First-principles data

Task: estimate the DFT (PBEsol) result for PtMnO2 in R-3m, No. 166 (constrained to the PtCoO2 lattice).
Answer: calculated E_g 0.00 eV